With DFT-r2SCAN, we obtain for Mg8PdAu2 (Immm) a L* value of 83, an a* (CIELAB colour) of -2, a colour coordinate b* of -5 and a CIE 1976 a,b chroma of 5.
With DFT-r2SCAN, we obtain for Sr2HCl2F (P-4m2) a hole effective mass mh* in the (001) plane of 4.8 m0 and a hole effective mass along the c axis of 3.1 m0.